Computed values

ZrTiFe2 [Fm-3m] by r2SCAN => plasma frequency 5.59 eV, rms Fermi velocity 5.08 ×10⁵ m/s, resistivity times mean free path 8.57 ×10⁻¹⁶ Ω m², spin polarisation of current 26 %
Ta5Pd2 [#139] by r2SCAN => plasma frequency 5.04 eV, rms Fermi velocity 4.63 ×10⁵ m/s, resistivity times mean free path 9.28 ×10⁻¹⁶ Ω m², lowest plasma frequency 2.98 eV, highest plasma frequency 5.80 eV, resistivity times mean free path along best axis 6.96 ×10⁻¹⁶ Ω m²
HfCo2SiB [I4mm] by r2SCAN => plasma frequency 4.50 eV, rms Fermi velocity 4.33 ×10⁵ m/s, resistivity times mean free path 12.3 ×10⁻¹⁶ Ω m², lowest plasma frequency 3.76 eV, highest plasma frequency 5.71 eV, resistivity times mean free path along best axis 8.65 ×10⁻¹⁶ Ω m²
YMn6Ga2Sn4 [P6/mmm] by r2SCAN => plasma frequency 3.70 eV, rms Fermi velocity 4.85 ×10⁵ m/s, resistivity times mean free path 19.9 ×10⁻¹⁶ Ω m², lowest plasma frequency 3.29 eV, highest plasma frequency 3.88 eV, resistivity times mean free path along best axis 17.1 ×10⁻¹⁶ Ω m²
zirconium monogermanide (ZrGe) [#63] by r2SCAN => plasma frequency 3.35 eV, rms Fermi velocity 5.25 ×10⁵ m/s, resistivity times mean free path 24.5 ×10⁻¹⁶ Ω m², lowest plasma frequency 3.23 eV, highest plasma frequency 3.57 eV, resistivity times mean free path along best axis 22.2 ×10⁻¹⁶ Ω m²
Y3NiIn5 [#189] by r2SCAN => plasma frequency 2.57 eV, rms Fermi velocity 4.60 ×10⁵ m/s, resistivity times mean free path 36.1 ×10⁻¹⁶ Ω m², lowest plasma frequency 2.00 eV, highest plasma frequency 2.82 eV, resistivity times mean free path along best axis 31.7 ×10⁻¹⁶ Ω m²
Zn5Ga4Al2 [#12] by r2SCAN => plasma frequency 6.95 eV, rms Fermi velocity 10.0 ×10⁵ m/s, resistivity times mean free path 11.0 ×10⁻¹⁶ Ω m², lowest plasma frequency 6.11 eV, highest plasma frequency 7.48 eV, resistivity times mean free path along best axis 9.98 ×10⁻¹⁶ Ω m²
Mg14AlSi [#187] by r2SCAN => plasma frequency 5.25 eV, rms Fermi velocity 7.48 ×10⁵ m/s, resistivity times mean free path 14.1 ×10⁻¹⁶ Ω m², lowest plasma frequency 5.11 eV, highest plasma frequency 5.52 eV, resistivity times mean free path along best axis 13.0 ×10⁻¹⁶ Ω m²
VW6Mo [#65] by r2SCAN => plasma frequency 6.79 eV, rms Fermi velocity 8.47 ×10⁵ m/s, resistivity times mean free path 9.61 ×10⁻¹⁶ Ω m², lowest plasma frequency 6.72 eV, highest plasma frequency 6.86 eV, resistivity times mean free path along best axis 9.38 ×10⁻¹⁶ Ω m²
Pr3Ni6Si2 [Im-3m] by r2SCAN => plasma frequency 1.37 eV, rms Fermi velocity 1.86 ×10⁵ m/s, resistivity times mean free path 56.3 ×10⁻¹⁶ Ω m²
Ca2RhIn6 [P-3m1] by r2SCAN => plasma frequency 4.36 eV, rms Fermi velocity 5.90 ×10⁵ m/s, resistivity times mean free path 16.5 ×10⁻¹⁶ Ω m², lowest plasma frequency 4.16 eV, highest plasma frequency 4.74 eV, resistivity times mean free path along best axis 14.2 ×10⁻¹⁶ Ω m²
Mg4In [I4/m] by r2SCAN => plasma frequency 7.25 eV, rms Fermi velocity 10.8 ×10⁵ m/s, resistivity times mean free path 10.8 ×10⁻¹⁶ Ω m², lowest plasma frequency 7.16 eV, highest plasma frequency 7.43 eV, resistivity times mean free path along best axis 10.2 ×10⁻¹⁶ Ω m²